{"formula": "Au4Ga3Sn3", "sg": "P3m1", "case": "neutral V_Sn (site 3 of 3), pure-element reservoirs, 40-atom supercell", "xc": "PBEsol", "remark": "doubtful", "defect formation enthalpy ΔHf [eV]": 1.1}
{"formula": "ZrFe4Al8", "sg": "C2/m", "case": "neutral Fe_Al (14-fold site), pure-element reservoirs, 26-atom supercell", "xc": "PET-OMat-S (machine-learned potential)", "defect formation enthalpy ΔHf [eV]": 0.6}
{"formula": "PdNi3GeSi3", "sg": "Pm", "case": "neutral V_Pd, pure-element reservoirs, 32-atom supercell", "xc": "MACE-MPA-0 (machine-learned potential)", "defect formation enthalpy ΔHf [eV]": 1.9}
{"formula": "TiTaNbCo9", "sg": "Amm2", "case": "neutral V_Co (next to 8 Co, 1 Nb, 1 Ta and 2 Ti), pure-element reservoirs, 24-atom supercell", "xc": "r2SCAN", "remark": "doubtful: the cells may differ in a second way, such as a distortion that only some of them made, so their differences needn't come from the stated change", "defect formation enthalpy ΔHf [eV]": 2.0}
{"formula": "K2Sc2Bi2Se", "sg": "I4/mmm", "case": "neutral V_Sc, pure-element reservoirs, 35-atom supercell", "xc": "r2SCAN+rVV10+SOC", "remark": "doubtful: the cell, or its vacuum, may be too small for this result", "defect formation enthalpy ΔHf [eV]": 2.2}
{"formula": "TiMo2TaS8", "sg": "P-6m2", "case": "neutral Ta_Mo, pure-element reservoirs, 36-atom supercell", "xc": "r2SCAN+rVV10", "defect formation enthalpy ΔHf [eV]": -0.7}
{"formula": "Ni2In2Bi", "sg": "P3m1", "case": "neutral Ni-on-Bi antisite, 30-atom cell, from the pure elements", "xc": "PBEsol", "defect formation enthalpy ΔHf [eV]": -0.1}
{"formula": "Ga6Al2NP7", "sg": "Pm", "case": "neutral V_Ga (site 6 of 6), pure-element reservoirs, 32-atom supercell", "xc": "r2SCAN", "defect formation enthalpy ΔHf [eV]": 4.9}